Simulation summary

Sc2In2GaN5 (R3m)
functional: DFT-LDA
lattice constant a: 3.171 Å
lattice constant c: 38.07 Å

zincblende gallium(III) arsenide (F-43m), Ge dopant on a Ga site, 12.5% Ge doping
functional: DFT (r2SCAN)
lattice constant a: 5.704 Å
mean distance from the doped site to its 4 nearest neighbours: 2.511 Å
change in volume per atom: 1.835 %

Ge2SiN4 (Imma), Ga dopant on a Si site, on 1 of 4 sublattice sites
functional: DFT (PBEsol)
lattice constant a: 5.716 Å
lattice constant b: 5.758 Å
lattice constant c: 8.125 Å
mean distance from the doped site to its 6 nearest neighbours: 2.031 Å
change in volume per atom: 1.971 %

In2AlGaTe4 (P3m1), Zn dopant on an Al site, on 1 of 4 sublattice sites
functional: r²SCAN+D3(BJ)
lattice constant a: 4.200 Å
lattice constant c: 17.32 Å
mean distance from the doped site to its 4 nearest neighbours: 2.612 Å
change in volume per atom: -1.222 %

HfTi4N5 (Immm)
functional: DFT (PBE)
lattice constant a: 3.056 Å
lattice constant b: 4.327 Å
lattice constant c: 15.29 Å
density: 7.228 g/cm³
mean distance to the nearest neighbour: 2.134 Å
shortest distance between two atoms: 2.118 Å

Ni4AgCuSn2 (P4/mmm)
functional: DFT (PBEsol)
lattice constant a: 4.161 Å
lattice constant c: 6.226 Å
density: 9.916 g/cm³
mean distance to the nearest neighbour: 2.573 Å
mean distance from Sn to its 8 nearest neighbours: 2.599 Å

TaSiC2 (P3m1), vanadium dopant on a Ta site, on 1 of 9 sublattice sites
functional: DFT (r2SCAN)
lattice constant a: 3.199 Å
lattice constant c: 5.493 Å
mean distance from the doped site to its 4 nearest neighbours: 1.992 Å
change in volume per atom: -1.243 %

GeSiO4 (P21/c)
functional: DFT (PBE)
lattice constant a: 5.169 Å
lattice constant b: 4.368 Å
lattice constant c: 5.168 Å
density: 5.143 g/cm³
mean distance to the nearest neighbour: 1.797 Å
β of the conventional cell: 114.3 °

zincblende magnesium selenide, Al dopant on a Mg site, 6.25% Al doping
functional: DFT (PBEsol)
lattice constant a: 5.941 Å
mean distance from the doped site to its 4 nearest neighbours: 2.453 Å
change in volume per atom: 0.225 %

Ca3Ga8 (C2/m)
functional: DFT (PBEsol)
lattice constant a: 5.986 Å
lattice constant b: 25.45 Å
lattice constant c: 4.180 Å

Ge2PBr, two-dimensional crystal, in-plane strain εxx = εyy = +2%
functional: DFT (PBEsol)
lattice constant a: 3.805 Å
lattice constant b: 4.505 Å
height between the outermost atoms: 8.367 Å

GaAl2PAs2 (I-4m2)
functional: DFT (PBE)
lattice constant a: 4.008 Å
lattice constant c: 16.93 Å
density: 3.719 g/cm³
mean distance to the nearest neighbour: 2.440 Å
shortest distance between two atoms: 2.410 Å

PbBi4Te7 (P-3m1)
functional: r²SCAN+D3(BJ)
lattice constant a: 4.424 Å
lattice constant c: 24.63 Å
experimental value: a = 4.423, c = 23.876 Å (trigonal, XRD)

Ta3VZr4C4N4 (P3m1), Bi dopant on a Ta site, on 1 of 6 sublattice sites
functional: DFT (PBEsol)
lattice constant a: 6.155 Å
lattice constant c: 5.747 Å
mean distance from the doped site to its 6 nearest neighbours: 2.462 Å
change in volume per atom: 2.846 %

IrCo6 (C2/m)
functional: DFT (PBEsol)
lattice constant a: 8.271 Å
lattice constant b: 2.530 Å
lattice constant c: 7.381 Å
density: 11.78 g/cm³
mean distance to the nearest neighbour: 2.440 Å
β of the conventional cell: 95.03 °

zirconium nitride chloride, Se dopant on a Cl site in a sheet, on 1 of 8 sublattice sites
functional: DFT (PBEsol)
lattice constant a: 3.592 Å
height between the outermost atoms: 6.329 Å
mean distance from the doped site to its 6 nearest neighbours: 2.991 Å
change in area per atom: 0.046 %